We ran r2SCAN meta-GGA on NbWMo$_{14}$ in P4/mmm and found that its interband ε2 (0.5 eV) is 32, its interband ε2 (0.75 eV) is 23, its interband ε2 (1 eV) is 23, its interband ε2 (1.25 eV) is 22, its interband ε2 (1.5 eV) is 27 and its interband ε2 (2 eV) is 30.